Calculated properties

compound & space group & system & functional & result \\
\hline
V3SnSe8 & P-3m1 & - & PBEsol+DMFT & largest paramagnetic-state d-shell local moment at long times 0.902 Bohr magnetons; maximum instantaneous local moment of a d shell 2.003 Bohr magnetons; m*/m_band 1.760 \\
ScNiP & Pnma & - & PBEsol+DMFT & largest paramagnetic-state d-shell local moment at long times 0.040 Bohr magnetons; maximum instantaneous local moment of a d shell 0.978 Bohr magnetons; m*/m_band 1.106 \\
MgFe3C & Pm-3m & - & PBEsol+DMFT & largest paramagnetic-state d-shell local moment at long times 1.005 Bohr magnetons; maximum instantaneous local moment of a d shell 1.934 Bohr magnetons \\
niobium monoxide & Pm-3m & Ag incorporated on the Nb sublattice, 1 in every 12 substituted & PBEsol+DMFT & largest paramagnetic-state d-shell local moment at long times 0.140 Bohr magnetons; maximum instantaneous local moment of a d shell 1.588 Bohr magnetons \\